At the r2SCAN, averaged at 300 K level, SrBe2N2 (space group I4/mcm) shows an avg. mh* of 2.39 m_e.
According to r2SCAN+rVV10, RbNa3(SO4)2 (space group P-3m1) has an atomic volume of 13.2 Å³/atom.
At the r2SCAN+rVV10 level, tetragonal bismuth oxybromide (space group P4/nmm) shows a density of 8.08 g/cm^3, a formation energy with respect to competing phases of -90 meV per atom and an atomisation energy per atom of 3.59 eV atom⁻¹. Experiment gives it a density of 8.082 g/cm³ (tetragonal, E0_1 type).
At the HSE06 level, ZnGa2SnP4 (space group Pm) shows an E_f of -0.37 eV atom⁻¹.
According to r2SCAN, Sr3Ag2Ge2Te (space group P63/mmc) has a density of 5.63 g/cm^3, an atomisation energy per atom of 3.49 eV atom⁻¹ and a density of states at the Fermi level of 0.164 per eV per atom.
According to r2SCAN, Ba3AsBr3 (space group P2/m) has a magnetization M of 0.00 Bohr magnetons per atom.
At the r2SCAN level, orthorhombic cesium molybdate shows an ion-clamped dielectric constant of 2.72, a min ω_opt(Γ) of 21 cm^-1 and a highest zone-centre vibrational frequency including the LO shift of 908 cm^-1.
According to HSE06, CsCuMg2Te3 (space group Ama2) has a calculated min. direct gap of 1.70 eV and a calculated electronic band gap Eg with SOC included of 1.66 eV.